First-principles data

Q: What does RPBE give for a 6-atom Pd cluster on bare cubic TaN(100), distorted (unreacted with the surface) (remark: the same calculation in r2SCAN+rVV10 missed its lab check; rests on an intact structure that is metastable against reacting with the surface; a soft, vacancy-free slab, unlike the real crystal)?
A: The flat-lying to heaped or upright conversion energy is 0.62 eV.

Task: estimate the BEEF-vdW on rev-vdW-DF2 geometries result for an ordered monolayer of the thiol C6H6S (R-SH → RS* + ½ H2, R = phenyl) on bare Ti(0001) (4.49 molecules per nm², 2 per cell) (remark: not checked against measurements; r2SCAN+rVV10's magnetism here may be an artefact).
Answer: WF of the uncoated surface 4.53 eV